## Al4C4Zr (0001) (P-3m1)
RPBE results
nitrogen adsorption energy calculated with the RPBE functional: 1.82 eV

## LaNi2Zn3 (11-20) (P6/mmm)
RPBE results
nitrogen adsorption energy calculated with the RPBE functional: -1.28 eV